First-principles data

According to PBE0-D3(BJ), the gas-phase reaction Ti(MeCp)(NEt2)3 → Ti(MeCp)(NEt2)2 + NEt2 has a Ti-N distance to the leaving ligand in the reactant of 1.939 Å, a total Wiberg-Mayer bond order to the leaving ligand of 0.93, a relaxed force constant of the bond that breaks of 262 N/m, a Bader charge on the leaving ligand in the reactant of -0.54 e and an electronic dissociation energy to unrelaxed fragments of 336 kJ/mol.
According to PBE0-D3(BJ), the gas-phase reaction TiCl3(NHMe) → TiCl3 + NHMe has a Ti-N distance to the leaving ligand in the reactant of 1.829 Å, a total Wiberg-Mayer bond order to the leaving ligand of 1.22, a relaxed force constant of the bond that breaks of 395 N/m, a Bader charge on the leaving ligand in the reactant of -0.35 e and an electronic dissociation energy to unrelaxed fragments of 342 kJ/mol.
According to PBE0-D3(BJ), the gas-phase reaction TiCp(NMe2)3 → TiCp(NMe2)2 + NMe2 has a Ti-N distance to the leaving ligand in the reactant of 1.922 Å, a total Wiberg-Mayer bond order to the leaving ligand of 0.99, a relaxed force constant of the bond that breaks of 280 N/m, a Bader charge on the leaving ligand in the reactant of -0.51 e and an electronic dissociation energy to unrelaxed fragments of 318 kJ/mol.
According to PBE0-D3(BJ), the gas-phase reaction Ti(C5Me5)(NEtMe)3 → Ti(C5Me5)(NEtMe)2 + NEtMe has a Ti-N distance to the leaving ligand in the reactant of 1.930 Å, a total Wiberg-Mayer bond order to the leaving ligand of 0.98, a relaxed force constant of the bond that breaks of 268 N/m, a Bader charge on the leaving ligand in the reactant of -0.51 e and an electronic dissociation energy to unrelaxed fragments of 329 kJ/mol.
At the PBE0-D3(BJ) level, the gas-phase reaction TiF4(NHMe2) → TiF4 + HNMe2 shows a Ti-N distance to the leaving ligand in the reactant of 2.294 Å, a total Wiberg-Mayer bond order to the leaving ligand of 0.29, a relaxed force constant of the bond that breaks of 83 N/m, a Bader charge on the leaving ligand in the reactant of 0.12 e and an electronic dissociation energy to unrelaxed fragments of 134 kJ/mol.
At the PBE0-D3(BJ) level, the gas-phase reaction TiF4(NH2Me) → TiF4 + MeNH2 shows a Ti-N distance to the leaving ligand in the reactant of 2.284 Å, a total Wiberg-Mayer bond order to the leaving ligand of 0.30, a relaxed force constant of the bond that breaks of 83 N/m, a Bader charge on the leaving ligand in the reactant of 0.12 e and an electronic dissociation energy to unrelaxed fragments of 127 kJ/mol.
According to PBE0-D3(BJ), the gas-phase reaction Ti(NMe2)3(OtBu) → Ti(NMe2)2(OtBu) + NMe2 has a Ti-N distance to the leaving ligand in the reactant of 1.899 Å, a total Wiberg-Mayer bond order to the leaving ligand of 0.96, a relaxed force constant of the bond that breaks of 307 N/m, a Bader charge on the leaving ligand in the reactant of -0.52 e and an electronic dissociation energy to unrelaxed fragments of 352 kJ/mol.
According to PBE0-D3(BJ), the gas-phase reaction TiCl(NMe2)3 → TiCl(NMe2)2 + NMe2 has a Ti-N distance to the leaving ligand in the reactant of 1.872 Å, a total Wiberg-Mayer bond order to the leaving ligand of 1.06, a relaxed force constant of the bond that breaks of 336 N/m, a Bader charge on the leaving ligand in the reactant of -0.46 e and an electronic dissociation energy to unrelaxed fragments of 356 kJ/mol.
According to PBE0-D3(BJ), the gas-phase reaction Ti(NCO)4 → Ti(NCO)3 + NCO has a Ti-N distance to the leaving ligand in the reactant of 1.866 Å, a total Wiberg-Mayer bond order to the leaving ligand of 0.90, a relaxed force constant of the bond that breaks of 346 N/m, a Bader charge on the leaving ligand in the reactant of -0.58 e and an electronic dissociation energy to unrelaxed fragments of 438 kJ/mol.
According to PBE0-D3(BJ), the gas-phase reaction TiCl4(py) → TiCl4 + pyridine (py: pyridine) has a Ti-N distance to the leaving ligand in the reactant of 2.341 Å, a total Wiberg-Mayer bond order to the leaving ligand of 0.29, a relaxed force constant of the bond that breaks of 63 N/m, a Bader charge on the leaving ligand in the reactant of 0.09 e and an electronic dissociation energy to unrelaxed fragments of 118 kJ/mol.
At the PBE0-D3(BJ) level, the gas-phase reaction Ti(NMe2)3(OiPr) → Ti(NMe2)2(OiPr) + NMe2 shows a Ti-N distance to the leaving ligand in the reactant of 1.899 Å, a total Wiberg-Mayer bond order to the leaving ligand of 0.96, a relaxed force constant of the bond that breaks of 307 N/m, a Bader charge on the leaving ligand in the reactant of -0.52 e and an electronic dissociation energy to unrelaxed fragments of 352 kJ/mol.
At the PBE0-D3(BJ) level, the gas-phase reaction TiCl3(NCO) → TiCl3 + NCO shows a Ti-N distance to the leaving ligand in the reactant of 1.849 Å, a total Wiberg-Mayer bond order to the leaving ligand of 0.95, a relaxed force constant of the bond that breaks of 366 N/m, a Bader charge on the leaving ligand in the reactant of -0.54 e and an electronic dissociation energy to unrelaxed fragments of 421 kJ/mol.
At the PBE0-D3(BJ) level, the gas-phase reaction Ti(NMe2)3(OEt) → Ti(NMe2)2(OEt) + NMe2 shows a Ti-N distance to the leaving ligand in the reactant of 1.897 Å, a total Wiberg-Mayer bond order to the leaving ligand of 0.96, a relaxed force constant of the bond that breaks of 306 N/m, a Bader charge on the leaving ligand in the reactant of -0.52 e and an electronic dissociation energy to unrelaxed fragments of 356 kJ/mol.
At the PBE0-D3(BJ) level, the gas-phase reaction Ti(OMe)4(NH3) → Ti(OMe)4 + NH3 shows a Ti-N distance to the leaving ligand in the reactant of 2.296 Å, a total Wiberg-Mayer bond order to the leaving ligand of 0.28, a relaxed force constant of the bond that breaks of 77 N/m, a Bader charge on the leaving ligand in the reactant of 0.09 e and an electronic dissociation energy to unrelaxed fragments of 93 kJ/mol.
At the PBE0-D3(BJ) level, the gas-phase reaction TiCl3(NEt2) → TiCl3 + NEt2 shows a Ti-N distance to the leaving ligand in the reactant of 1.820 Å, a total Wiberg-Mayer bond order to the leaving ligand of 1.22, a relaxed force constant of the bond that breaks of 397 N/m, a Bader charge on the leaving ligand in the reactant of -0.29 e and an electronic dissociation energy to unrelaxed fragments of 344 kJ/mol.